DFT results

r2SCAN meta-GGA run on Sc2Co2Sn in C2/c finished: states at Fermi level with spin-orbit coupling = 0.46 per eV per atom
r2SCAN meta-GGA run on BeGeLi2S4 in I-4, tetragonal finished: field gradient Vzz (Be) = 0.029 ×10²¹ V/m², field gradient's asymmetry (Be) = 0.00, quadrupole coupling size (Be) = 0.038 MHz, highest NQR line (Be) = 0.019 MHz, field gradient Vzz (Ge) = 0.101 ×10²¹ V/m², field gradient's asymmetry (Ge) = 0.00
r2SCAN meta-GGA run on La3Zn4Sn4 in C2/m, 119Sn Mössbauer spectrum finished: mean isomer shift against CaSnO3 or SnO2 = 1.80 mm/s
r2SCAN meta-GGA run on Cs2BrClF8 in Immm finished: calculated band gap = 3.83 eV
r2SCAN meta-GGA run on Ni5ZnS (nickel zinc sulfide) in P4/mmm, tetragonal finished: field gradient Vzz (Zn) = -0.77 ×10²¹ V/m², field gradient's asymmetry (Zn) = 0.00, quadrupole coupling size (Zn) = 2.27 MHz, highest NQR line (Zn) = 0.680 MHz, field gradient Vzz (S) = 1.52 ×10²¹ V/m², field gradient's asymmetry (S) = 0.00
r2SCAN shifted to the HSE06 gap run on RbLiRe2O8 in C2/m finished: refractive index at long wavelengths = 1.80, electronic permittivity = 3.24, refractive index at 589 nm = 1.84, birefringence at long wavelengths = 0.033, birefringence at 589 nm = 0.035, Abbe number = 31
r2SCAN+U+rVV10 run on CsCdVBr6 (cesium cadmium vanadium bromide) in C2, monoclinic finished: Curie Weiss temperature = -3.3 K
r2SCAN meta-GGA run on intermetallic CsIn3 in I-4m2, tetragonal finished: shear modulus = 15.9 GPa, Young's modulus = 39.5 GPa, Poisson ratio = 0.24, density = 5.53 g/cm³, hydrostatic bulk modulus = 25.4 GPa, universal anisotropy index = 0.79
r2SCAN meta-GGA run on intermetallic TiCoAl2 in Cmcm, orthorhombic finished: interband ε2 (3 eV) = 15, interband ε2 (5 eV) = 7.6
HSE06 hybrid DFT run on rhombohedral BiAlO3 in R3c finished: calculated band gap = 4.14 eV
r2SCAN meta-GGA run on intermetallic VCo8 in I4/mmm, tetragonal finished: field gradient Vzz (V) = -0.78 ×10²¹ V/m², field gradient's asymmetry (V) = 0.00, quadrupole coupling size (V) = 0.975 MHz, highest NQR line (V) = 0.209 MHz
r2SCAN+rVV10 run on C19H16N4O in Cc, monoclinic finished: hole mass (at 14° from [101]) = 5.9 m_e, hole mass (at 17° from [10−1]) = 8.0 m_e, hole mass (along b) = 11 m_e
r2SCAN meta-GGA run on Ba6Cu3N5 in P42mc finished: volume = 22.5 Å³/atom
r2SCAN meta-GGA run on VCr2Si in Ama2 finished: field gradient Vzz (V) = 1.61 ×10²¹ V/m², field gradient's asymmetry (V) = 0.26, quadrupole coupling size (V) = 2.03 MHz, highest NQR line (V) = 0.432 MHz, field gradient Vzz (Si) = 0.44 ×10²¹ V/m², field gradient's asymmetry (Si) = 0.74
r2SCAN+U run on NaCaCeBr6 (sodium calcium cerium bromide) in P-31c, trigonal finished: calculated least direct gap = 2.14 eV
r2SCAN meta-GGA run on CLa5S4 in I4/m, tetragonal finished: elastic constant (C16) = 23.4 GPa
r2SCAN meta-GGA run on Cu3S4Te in Pmn21, orthorhombic finished: plasma frequency = 1.89 eV, rms Fermi velocity = 1.93 ×10⁵ m/s, resistivity times mean free path = 29.1 ×10⁻¹⁶ Ω m², lowest plasma frequency = 1.59 eV, highest plasma frequency = 2.14 eV, resistivity times mean free path along best axis = 24.1 ×10⁻¹⁶ Ω m²
r2SCAN meta-GGA run on intermetallic CaPt2Zn9 in I41/amd, tetragonal finished: interband ε2 (3 eV) = 12, interband ε2 (5 eV) = 4.6
r2SCAN meta-GGA run on Cu5Au4Ga in P-1 finished: plasma frequency = 6.99 eV, rms Fermi velocity = 9.76 ×10⁵ m/s, resistivity times mean free path = 10.2 ×10⁻¹⁶ Ω m², lowest plasma frequency = 6.58 eV, highest plasma frequency = 7.50 eV, resistivity times mean free path along best axis = 9.09 ×10⁻¹⁶ Ω m²
r2SCAN+U run on Ba2FeO4 (barium iron oxide) in P21/c, monoclinic finished: Curie Weiss temperature = -12 K
r2SCAN meta-GGA run on intermetallic BaZn in Pm-3m, cubic finished: states at the Fermi level per eV per atom of its element (Ba 5d) = 0.91, states at the Fermi level per eV per atom of its element (Zn 3d) = 0.005
r2SCAN meta-GGA run on intermetallic Mg4CuGa in C2/c, monoclinic finished: quadrupole coupling size (Ga) = 14.6 MHz, highest NQR line (Ga) = 7.34 MHz
r2SCAN meta-GGA run on SrPuN2 (strontium plutonium nitride) in P63/mmc, hexagonal finished: net moment = 1.00 μB/atom
r2SCAN+SOC run on ordered In0.75Ga0.25N in Cm, monoclinic finished: r2SCAN gap with the coupling = 0.33 eV